r2SCAN predicts that monoclinic Li$_{3}$PO$_{2}$S$_{2}$ (P2$_{1}$/c) has an electronic permittivity by r2SCAN of 3.48.

r2SCAN, for the best-conducting or the mean polarisation gives CaMgIn6 (Fm-3m) an energy of the lowest plasmon for the best-conducting or the mean polarisation of 11.53 eV.

HSE06 gives orthorhombic HgGeSe$_{3}$ (C222) a calculated least direct gap of 1.42 eV.

HSE06 gives rhombohedral Tl$_{3}$(TeO$_{3}$)F (R3) a calculated least direct gap of 3.43 eV.

r2SCAN+rVV10 predicts that monoclinic PtSc$_{6}$Cl$_{10}$ (C2/m) has a volume of 22.9 Å³ per atom.

r2SCAN predicts that trigonal Lu$_{3}$YMg$_{2}$B$_{4}$ (P-3m1) has a highest vibration at Γ, without the longitudinal shift of 727 cm⁻¹, a lowest optical vibration of 20 cm⁻¹ and a frequency of Y in step with its own copies of 67 cm⁻¹.

r2SCAN gives PdPt2In6 (P-3m1) a net magnetic moment of 0.00 μB per atom.

r2SCAN+rVV10 gives rhombohedral Ca$_{4}$O$_{3}$ (R-3m) a density of 2.97 g/cm³, an energy above competing phases of 89 meV/atom, a cohesive energy of 5.21 eV/atom and a states at Fermi level of 0.19 per eV per atom.

r2SCAN predicts that orthorhombic PaWB$_{2}$ (Pnma) has a density of 13.70 g/cm³, an energy above competing phases of 99 meV/atom, a cohesive energy of 7.10 eV/atom and a states at Fermi level of 0.74 per eV per atom.

r2SCAN predicts that tetragonal NaZnBi (P4/nmm) has a volume of 25.8 Å³ per atom.

r2SCAN+rVV10 gives Ca2CrN3 (P-1) a net magnetic moment of 0.00 μB per atom.

PBEsol, at 300 K with vibrations gives Ac4Sn3 (I-43d) a volume at 300 K with vibrations by PBEsol of 36.61 Å³ per atom.

PBEsol predicts that cubic MgTiRhIr (F-43m) has a formation energy of -0.74 eV per atom.

the Wannier-Mott model (on r2SCAN's masses and permittivity) gives β-SbO2 (C2/c) a binding energy of the exciton by the Wannier-Mott model of 0.304 eV and a radius of the exciton by the Wannier-Mott model of 4.9 Å.

HSE06 predicts that HgB4N4 (P-6m2) has a calculated least direct gap of 4.93 eV.

BEEF-vdW gives CaBeGe (P4/nmm) (compare: mixture) a formation energy in BEEF-vdW of -0.350 eV per atom, a spread of the formation energy over BEEF-vdW's ensemble of 0.134 eV per atom, a spread of the energy above the mixture of its competing phases of 67 meV per atom and a share of the ensemble in which it lies below the mixture of its competing phases of 11 %.

r2SCAN gives Li3WAl4 (Im-3m) a resistivity at 300 K of 25.0 μΩ cm.

r2SCAN gives PdP3 (Im-3) a net magnetic moment of 0.00 μB per atom.

r2SCAN+rVV10 gives SeBr2 (Pbcn) a formation energy of -0.07 eV per atom.

r2SCAN+rVV10 gives monoclinic La$_{4}$Ac$_{2}$B$_{2}$N$_{7}$ (C2/m) (wavelength: 633, thickness: 10) a least plasma energy over polarisations of 0.50 eV, a width of the clear window above the lowest plasmon of 0.29 eV, a reflectance at 633 nm of 24 %, a plasmonic quality −ε1/ε2 at 633 nm of 0.00, a lightness L* of 57 and a redness a* of 0.00.

phonons alone in r2SCAN, at 300 K predicts that tetragonal SrLaH$_{4}$ (P4/mmm) has a mean free path of electrons at 300 K in r2SCAN of 6.8 nm.

r2SCAN gives rhombohedral LuAlF$_{6}$ (R-3) a static dielectric constant of 5.4.

r2SCAN predicts that VSiB (I41/amd) has a density of 5.01 g/cm³, an energy above competing phases of 28 meV/atom, a cohesive energy of 5.78 eV/atom and a states at Fermi level of 0.25 per eV per atom.

r2SCAN predicts that monoclinic Lu$_{3}$GaZr$_{2}$F$_{20}$ (C2/c) has a static dielectric constant of 7.5.